First-principles data

Q: What does PBEsol (partly with r2SCAN force constants) + T-matrix and Boltzmann transport give for the Hf_Si defect in 4H-silicon carbide (4H polytype, quasi-cubic (k) Si site, neutral, 1e20 defects/cm³) (remark: the same calculation in r2SCAN missed its lab check; from a small supercell, whose images affect the defect strongly)?
A: The mean phonon-defect scattering rate at 2 THz (mass perturbation only) is 3.8 ns⁻¹, the mean phonon-defect scattering rate at 3 THz (mass perturbation only) is 49 ns⁻¹, the mean phonon-defect scattering rate at 4 THz (mass perturbation only) is 650 ns⁻¹, the mean phonon-defect scattering rate at 6 THz (mass perturbation only) is 110 ns⁻¹, the mean phonon-defect scattering rate at 8 THz (mass perturbation only) is 59 ns⁻¹ and the mean phonon-defect scattering rate at 12 THz (mass perturbation only) is 68 ns⁻¹.